Within HSE06, In4C3 (R-3m) (remark: without LO-TO splitting) is found to have a highest-frequency Γ mode without LO–TO splitting of 555 cm⁻¹. Within r2SCAN, V3Pb (Pm-3n) (on the lattice of V3Pt) (remark: without LO-TO splitting) is found to have a highest-frequency Γ mode without LO–TO splitting of 307 cm⁻¹. Cl6 Cs2 K1 Rh1 (Fm3̄m, cubic) was studied in PET-MAD-S 1.6 (machine-learned potential) (remark: without LO-TO splitting), where its highest-frequency Γ mode without LO–TO splitting equals 316 cm⁻¹. Al1 Ir2 Y1 Zr1 (I4̄m2, tetragonal) was studied in r2SCAN (remark: without LO-TO splitting), where its highest-frequency Γ mode without LO–TO splitting equals 335 cm⁻¹. Bi4 O4 Te3 (Amm2, orthorhombic) (lattice parameters set to Bi₄Se₃O₄ values) was studied in SevenNet-l3i5 (machine-learned potential) (remark: without LO-TO splitting), where its highest-frequency Γ mode without LO–TO splitting equals 399 cm⁻¹. Within PBEsol, Ca1 Sn1 Zn2 (Fm3̄m, cubic) (remark: without LO-TO splitting) is found to have a highest-frequency Γ mode without LO–TO splitting of 190 cm⁻¹. Within r2SCAN, Al1 As2 In3 Sb2 (R3m, rhombohedral) (remark: without LO-TO splitting) is found to have a highest-frequency Γ mode without LO–TO splitting of 347 cm⁻¹. Within PET-MAD-S 1.6 (machine-learned potential), Bi1 Ir1 Te1 (Pca2₁, orthorhombic) (remark: without LO-TO splitting) is found to have a highest-frequency Γ mode without LO–TO splitting of 184 cm⁻¹. Mn2 Os1 Sn1 (F4̄3m, cubic) was studied in r2SCAN (remark: doubtful; without LO-TO splitting), where its highest-frequency Γ mode without LO–TO splitting equals 232 cm⁻¹. Within r²SCAN+D3(BJ), N6 Zn1 (P2₁/c, monoclinic) (under biaxial strain of +1.5% in the (100) plane) (remark: doubtful: the differences between the cells may be largely numerical noise or rounding; without LO-TO splitting) is found to have a highest-frequency Γ mode without LO–TO splitting of 2279 cm⁻¹. Within HSE06, chalcopyrite CuBSe₂ (I4̄2d, tetragonal) (under biaxial strain of -4.5% in the (100) plane) (remark: without LO-TO splitting) is found to have a highest-frequency Γ mode without LO–TO splitting of 650 cm⁻¹. Within SevenNet-l3i5 (machine-learned potential), Sc2NbSi2 (P4/mbm) (remark: without LO-TO splitting) is found to have a highest-frequency Γ mode without LO–TO splitting of 395 cm⁻¹.